Simulation summary

Within MVS, Bi substituting for Al in RuAl2 (space group I4/mmm) (1 in 18) is found to have an optical reflectance for 589 nm light of 40.30 %, a n(589 nm) of 4.308, an extinction coefficient k at 589 nm of 0.830, a n(193 nm) of 2.231 and an extinction coefficient k at 193 nm of 2.622.